Computed values

When WMnMg2O6 [P2_1/c] is calculated with r2SCAN+U, the ΔHf is -2.5 eV/atom.

We ran r2SCAN on Mg5Cu2Rb4S8 [P-42m] and found that its ΔHf is -1.4 eV/atom.